Crystal & Case & Functional & Remark & Result \\
\hline
the reaction C2H6* → 2 CH3* on Si-terminated hexagonal MoSi2(10-11) & - & rev-vdW-DF2 & not checked against measurements & reaction energy (each species adsorbed separately) -0.51 eV \\
elementary step PH2* → PH* + H* at the Al/Ni-terminated (110) surface of NiAl & - & rev-vdW-DF2 & not checked against measurements & reaction energy (each species adsorbed separately) -0.56 eV \\
organosilicate glass (SiCOH) with two methyl groups to three Si (modelled as Si27C18O45H54) & reaction Si-O + NH3 → Si-NH2 + H-O of one molecule with one Si-O bond, at one 1.63 Å bond picked for a low product, with the attacked Si bonded to 3 O and 1 C, and the leaving O to 2 Si at an angle of 138° to the bond & r2SCAN on r2SCAN+rVV10 geometries & the same calculation in r2SCAN+rVV10 missed its lab check on reaction energies; the glass is a bond-switching model & reaction energy (from the free gas and the empty glass, negative if favourable) 0.26 eV \\
otherwise clean Ge(001)-2×1 & reaction Cl* + H* → HCl(g) (recombinative desorption) at neighbouring atoms of two dimers in one row (Ge-Cl and Ge-H), 2.56 nm² cell & r2SCAN+rVV10 & not checked against measurements & reaction energy (to the separated products) 1.78 eV; reaction energy (to the adsorbed products, before desorption) 1.38 eV; desorption energy of the gaseous product 0.40 eV \\
a-Si3N4 with 4.3 NH2/nm² and 4.3 NH/nm² & reaction N-H* + butanal → N-(butanal·H)*, supercell area of 1.16 nm² & rev-vdW-DF2//r2SCAN+rVV10 & not checked against measurements; includes a surface proton's move; its edge-sharing tetrahedra may be unusually reactive; one patch of a glass that a learned potential made; the slab has a lower form & reaction energy (from the separated reactants to the adsorbed products, with the surface annealed) -0.23 eV \\
reaction Zr(N(CH3)2)4* → Zr(CH3NCH2)(N(CH3)2)3* + H* on Si-terminated ZrSi2(021) (axes c < a < b) & - & rev-vdW-DF2 & this method puts whole depositions too far uphill & reaction energy (each species adsorbed separately) -0.80 eV \\
amorphous WO3 with 4.1 OH per nm² (a model of tungsten's native oxide) & reaction O-[C3H9Si]* + HfCl4 → O-HfCl3* + [C3H9Si]Cl at a full inhibitor layer of (dimethylamino)trimethylsilane (bound by SiMe3(NMe2) + H* → SiC3H9* + C2H7N; 2.7 per nm²), 1.46 nm² cell & optB88-vdW//r2SCAN+rVV10 & not checked against measurements; one patch of a glass that a learned potential made & reaction energy (from the separated reactants to the adsorbed products) 0.74 eV; reaction energy (from the separated reactants to the separated products) 0.23 eV \\
H-transfer step from adsorbed CHCHCCHCHO to the Cu(111) surface, CHCHCCHCHO* → CHCHCCHCO* + H* & - & RPBE//rev-vdW-DF2 & not checked against measurements & reaction energy (each species adsorbed separately) 0.52 eV \\
CH3OH* + O* → CH3O* + OH* step on the (110) surface of Mo & - & rev-vdW-DF2 & not checked against measurements & reaction energy (each species adsorbed separately) -0.46 eV \\
otherwise clean Si(001)-2×1, strained by +1.5% in its plane & reaction Cl* + H* → HCl(g) (recombinative desorption) at the two atoms of one dimer (Si-Cl and Si-H), 2.44 nm² cell & HSE06-D3(BJ)//r2SCAN+rVV10 & not checked against measurements & reaction energy (to the separated products) 2.86 eV; reaction energy (to the adsorbed products, before desorption) 2.76 eV; desorption energy of the gaseous product 0.10 eV \\
clean Si(001)-(2×1) with a subsurface Ga atom under the reaction site & reaction AsH3(g) → AsH2* + H* (dissociative adsorption) at the two atoms of one dimer (bare Si and bare Si), surface supercell of 2.36 nm² & RPBE//r2SCAN+rVV10 & not checked against measurements & reaction energy (from the separated reactants to the product) -1.84 eV \\
W(110) with 8.0 F per nm² on its terrace & etch step *WOF2 + *F → WOF3(g) (the W is an adatom, and takes F from the terrace), 1.13 nm² cell & r2SCAN+rVV10 & not checked against measurements; the open-shell product is less sure & reaction energy (to the separated products) 4.54 eV; desorption energy of the gaseous product 4.59 eV \\
the reaction Ru(PhEt)(chd)* + O* → Ru(cyclo[CH2CHCHCHCHCH])(PhEt)* + OH* on Ru(0001) & PhEt: ethylbenzene, chd: 1,3-cyclohexadiene & r2SCAN+rVV10//rev-vdW-DF2 & this method puts whole depositions too far uphill & reaction energy (each species adsorbed separately) -1.69 eV \\
surface decomposition of WBr5* to WBr4* + Br* on the Si termination of tetragonal-phase WSi2(112) & - & r2SCAN+rVV10//rev-vdW-DF2 & this method puts whole depositions too far uphill; the surface itself rearranges & reaction energy (each species adsorbed separately) -0.44 eV \\
hydroxylated (101) surface of α-cristobalite SiO2, 4.9 OH nm⁻², all single silanols & reaction O-SiMe2(NMe2)* → O-SiHMe2* + MeN=CH2 (β-hydride elimination; following O-H* + SiMe2(NMe2)2 → O-SiMe2(NMe2)* + HNMe2; the grafted Si is bonded to one O of the surface), surface supercell of 1.63 nm² & rev-vdW-DF2//r2SCAN+rVV10 & not checked against measurements & reaction energy (to the separated products) 2.25 eV; reaction energy (to the adsorbed products, before desorption) 2.04 eV; desorption energy of the gaseous product 0.22 eV \\
the reaction ring-C6* → chain-C6* on Al-terminated Al3Ta(110) & chain-C6: a chain of bare carbon atoms, ring-C6: a ring of bare carbon atoms & RPBE//rev-vdW-DF2 & not checked against measurements & reaction energy (each species adsorbed separately) -1.21 eV \\
loss of one F atom from adsorbed NbF2 to the surface, forming NbF* and F*, on Si-terminated NbSi2(10-12) & - & rev-vdW-DF2 & this method puts whole depositions too far uphill; the surface itself rearranges & reaction energy (each species adsorbed separately) -0.36 eV \\
reaction Ru(Me-amd)2(CO)* → Ru(Me-amd)(CO)* + Me-amd* on Al-terminated RuAl(100) & Me-amd: N,N'-dimethylacetamidinate & RPBE//rev-vdW-DF2 & this method puts whole depositions too far uphill & reaction energy (each species adsorbed separately) -1.14 eV \\
amorphous-phase La2Si2O7 & reaction Si-O + H2O → Si-OH + H-O of one molecule with one Si-O bond, minimum encountered when sampling such bonds & r2SCAN+rVV10 & this method missed its lab check on reaction energies; a learned potential made the glass; the search is unsure in glasses with a metal & reaction energy (from the free gas and the empty glass, negative if favourable) -1.39 eV \\
cyclo[C(CCH3)CCHCHCH]* → cyclo[C(CCH2)CCHCHCH]* + H* on Ni/Si-terminated NiSi(111) & - & optB88-vdW//rev-vdW-DF2 & not checked against measurements & reaction energy (each species adsorbed separately) -0.11 eV \\
fluorine-passivated Si0.5Ge0.5(100)-2×1 surface with a single F bonded to every dimer atom & etch step (*Ge)2(*GeF)SiF + H(g) → (*Ge)(*GeF)SiHF + *Ge• (H• breaking the Si-Ge back bond, from the Si side), at a site with one Si that starts bonded to F at 1.59, Ge at 2.38, Ge at 2.38 and Ge at 2.46 Å, whose 2.38 Å bond breaks, 1.22 nm² cell & rev-vdW-DF2//r2SCAN+rVV10 & not checked against measurements; one random arrangement of the alloy & reaction energy (from the separated reactants to the product) -1.47 eV; reaction energy (from the separated reactants to the product, at the best site found) -1.54 eV \\
surface reaction chain-C6(ads) → CCCC(ads) + C2(ads) on Ir(211) & chain-C6: a chain of bare carbon atoms & r2SCAN+rVV10//rev-vdW-DF2 & not checked against measurements & reaction energy (each species adsorbed separately) -0.94 eV \\
CoCl2* + SiCl3* → CoCl* + SiCl4* on CoSi(100) (Co/Si termination) & - & optB88-vdW//rev-vdW-DF2 & this method puts whole depositions too far uphill & reaction energy (each species adsorbed separately) 1.63 eV \\
hydroxylated monoclinic ZrO2(-111) facet bearing 4.5 bridging OH groups per square nanometer & reaction O-H* + SiMe2(NMe2)2 → O-SiMe2(NMe2)* + HNMe2 (SiMe2(NMe2)2 = bis(dimethylamino)dimethylsilane), supercell area of 1.33 nm² & ωB97M-V//r2SCAN+rVV10 & not checked against measurements & reaction energy (from the separated reactants to the adsorbed products) -2.09 eV; reaction energy (from the separated reactants to the separated products) -1.60 eV; desorption energy of the gaseous product 0.48 eV \\
H-transfer step from adsorbed CH2CHC(O)CHCHCHCH to the Ni(111) surface, CH2CHC(O)CHCHCHCH* → CH2CHC(O)CHCHCHC* + H* & - & r2SCAN+rVV10//rev-vdW-DF2 & not checked against measurements; close to its periodic image, so may depend on the cell's size & reaction energy (each species adsorbed separately) -0.02 eV \\
amorphous HfO2 with 6.7 OH per nm² & reaction O-H* + HfCl4 → O-HfCl3* + HCl at a full inhibitor layer of CF3COOH (bound by CF3COOH + OH* → C2O2F3* + H2O; 4.2 per nm²), less one molecule per cell,, 1.19 nm² cell & optB88-vdW//r2SCAN+rVV10 & not checked against measurements; one patch of a glass that a learned potential made & reaction energy (from the separated reactants to the separated products) 0.37 eV \\
reaction Co(EtCp)* → Co(cyclo[C(CHCH3)CHCHCHCH])* + H* on Si-terminated CoSi2(111) & - & optB88-vdW//rev-vdW-DF2 & this method puts whole depositions too far uphill & reaction energy (each species adsorbed separately) 0.17 eV \\
dissociation of adsorbed C2H4 into 2 adsorbed CH2 on the Al/Rh-terminated RhAl(110) surface & - & r2SCAN+rVV10//rev-vdW-DF2 & not checked against measurements & reaction energy (each species adsorbed separately) 1.33 eV \\
elementary step PH3* → PH2* + H* on the Ni-terminated (100) surface of δ-Ni2Si (axes b < a < c) & - & RPBE//rev-vdW-DF2 & not checked against measurements & reaction energy (each species adsorbed separately) -0.27 eV \\
fragmentation of surface-bound Rh(acac)(CO) into Rh(CO) and acac adsorbates on rhodium (111) & acac: acetylacetonate & RPBE//rev-vdW-DF2 & this method puts whole depositions too far uphill & reaction energy (each species adsorbed separately) 0.58 eV \\
reaction CpH* → (Cp)* + H* on Si-terminated TiSi(210) (axes b < c < a) & - & r2SCAN+rVV10//rev-vdW-DF2 & not checked against measurements & reaction energy (each species adsorbed separately) -0.67 eV \\
the reaction CH3* → CH2* + H* on Si-terminated Mo3Si(110) & - & rev-vdW-DF2 & not checked against measurements & reaction energy (each species adsorbed separately) 0.63 eV \\